Simulation summary

GFN1-xTB (tight binding) predicts that rhombohedral Si5C3Ge2 in R3m has a near-Fermi-level density of states (DOS, window half-width ≈ 0.4 eV) of 0.128 states/eV per atom.
GGA-PBEsol predicts that trigonal AlTiN2 in P3m1 has a Debye temperature (elastic) of 717.2 K.
SevenNet-l3i5 (machine-learned potential) predicts that a neutral Ga antisite on the Al site (GaAl) (site 3 of 5) in triclinic Al5GaP6 in P1 (48-atom cell, from the pure elements) has a defect formation enthalpy ΔH_f of 0.44 eV.
GGA-PBE predicts that hexagonal BiAgBa in P6_3/mmc (remark: doubtful: it includes the strain energy of another functional's geometry) has a ΔH_f of -0.66 eV per atom.
r2SCAN meta-GGA predicts that a two-dimensional (2D) nanosheet of monoclinic VYS6 in Pm (2 layers) has a calculated band gap E_g of 0.00 eV.
rVV10 predicts that a sheet of Hf2S3Se in Cm (1 layer) has a conduction band minimum below the vacuum level of 5.21 eV.
vdW-DF2 gives S substituting for F (site 3 of 3) in Ba2HF3 in R3m (1 in 12) a total magnetic moment per cell of 1 μ_B and a maximum site-projected spin moment of 0.502 μ_B.
PET-MAD-S 1.6 (machine-learned potential) predicts that substitutional As (AsSb) in rhombohedral antimony (1 in 32) has a ΔE_sub of 0.11 eV.
PET-MAD-S 1.6 (machine-learned potential) predicts that a sheet of NbSnPtS6 has a ΔH_f of -0.66 eV per atom.
GGA-PBE predicts that the (11-20) face of rhombohedral AlGaAsSb in R3m (4.2 Å film) has a surface energy σ of 0.42 J/m².
HSE06 hybrid DFT gives a two-dimensional (2D) nanosheet of Bi3SbTe3Se3 a calculated band gap E_g of 0.86 eV.
GGA-PBE predicts that a neutral Cl vacancy in a sheet of CoCl2 (36-atom cell) has a work function of 5.73 eV.